Calculated properties

PBEsol at r2SCAN's lattice gives a complex of a P dopant on a Si site and a H interstitial defect in 4H-carborundum in P6$_3$mc (polytype 4H, total charge Q = 0, local symmetry Cs) a H-P bond distance at the defect site of 1.642 Å.